formula	symmetry	system	theory	remark	result
4H-SiC	P63mc	Rh on Si's site, 4H polytype, charge -1, spin 1, on the hexagonal site of Si, about Cs symmetry, nucleus: C with 4 Si at 1.87 to 1.89 Å, 4.77 Å from the atom with the most spin, mean of 2 alike	r²SCAN on HSE06 geometries	the ground state is unsure; in a test radical the isotropic part was over 25% off the all-electron value	carbon-13 contact hyperfine coupling 9.99 MHz; ¹³C anisotropic hyperfine parameter b (A∥ = a + 2b) 0.83 MHz
reaction SiIN(C(CH3)(NCH3))(CH3)* → Me-amd* + SiI* on Sc/Si-terminated ScSi(010) (axes c < a < b)	-	Me-amd: N,N'-dimethylacetamidinate	harmonic transition-state theory on optB88-vdW//rev-vdW-DF2	the same calculation in rev-vdW-DF2 missed its lab check on barriers; the path may rise further; the barrier may be far too high, as the path may not begin at the reactant's lowest pose; only an estimate, as no saddle converged; further bonds break past the saddle	log10 k_fwd (s⁻¹) at 200 °C 1.4; log10 k_fwd (s⁻¹) at 300 °C 3.3; log10 k_fwd (s⁻¹) at 400 °C 4.7; log10 kb (s⁻¹ per site, unit coverages) at 300 °C -9.6
silicon atom adsorbed on the (110) surface of copper	-	silicon in the energetically favored site, area density 1.8 nm⁻²	rev-vdW-DF2	-	Si local vibrational mode (LVM) frequency, lowest of three, host frozen 156 cm⁻¹; vibrational wavenumber of Si in the frozen host (intermediate mode of three) 254 cm⁻¹; Si vib. freq. (fixed host, max. of 3 modes) 256 cm⁻¹
interstitial H in a non-crystalline In-W-Zn mixed oxide (In:W:Zn = 3:1:2 by moles of metal)	-	site mean	DD-PBE0	a learned potential made the glass; not checked against measurements; single trapped electrons weren't searched, and may be lower in hybrids	E_CBM - E(+/-) 0.30 eV; CTL (+1/-1) depth from the CBM, including any downhill hop at each charge 0.31 eV; depth of the (+1/-1) level below the conduction band edge with only the hydride included in charge state -1 -0.01 eV
Ir(111), with a quarter layer of O in fcc hollows (2×2)	-	O atom (bonded to C; one of 2 alike) of intact adsorbed CoCp(CO)2, coverage 0.98 per nm²	r²SCAN ΔSCF on r²SCAN+rVV10 geometries	not checked against measurements; at best metastable, as a reacted form is lower; a bond of the surface opens	ΔEB(O 1s) + Φ(adsorbate-free surface), relative to gaseous (C5H5)Co(CO)2, O bonded to C -2.17 eV; initial-state part of the O 1s shift (relative to O bonded to C in gaseous CoCp(CO)2, after adding the adsorbate-free surface's work function) 0.51 eV; final-state (screening) part of the O 1s shift (relative to O bonded to C in gaseous CoCp(CO)2, after adding the adsorbate-free surface's work function) -2.68 eV
bare (1̄11) surface of monoclinic HfO₂	-	F atom (bonded to 2 Hf of the surface; F-surface Hf 2.11 to 2.14 Å) of the adsorbed product of the step WF5* → WF4* + F* (earlier: WF6 dissociates at its bond to F), areal coverage of 0.76 per square nanometer	r²SCAN ΔSCF on r²SCAN+rVV10 geometries	its lab check passed, but had no case like this; the product may have lower forms	EB(F 1s) (adsorbate-free surface E_vac = 0, calibrated to one experimental line) 690.45 eV
Bi_2/TiO₂(110) (rutile, clean surface)	-	lowest in energy among the flat-lying isomers	r²SCAN+rVV10	depends on the slab's thickness	minimum Bi-Bi interatomic distance in the cluster 2.77 Å; d_min(O_surf) 2.22 Å; Bader charge transfer from the cluster to the support (positive when the cluster loses electrons) 0.42 e; Hirshfeld net spin population N↑ − N↓ of the cluster 0.0 Bohr magnetons; adhesion energy from a single-point free-cluster reference at the supported geometry (positive if bound) 1.14 eV
surface reaction SiHCl₃_ad → SiCl₃_ad + H_ad on Si-terminated MoSi₂(112) (tetragonal phase) in the presence of 6.5 coadsorbed Br per nm²	-	slab cell with a surface area of 1.24 nm²	rev-vdW-DF2	this method missed its lab check on clean surfaces' barriers; the layer has a lower arrangement that the search missed; the surface itself rearranges; counts from the reactant's rearranged layer; the top may be too high, as its layer is in a higher form than the reactant's	TS energy vs. gas-phase reactant 1.27 eV